Task: estimate the PET-OMAD-S (machine-learned potential) result for VTiWSi₆ (P2, no. 3).
Answer: enthalpy of formation -0.56 eV/atom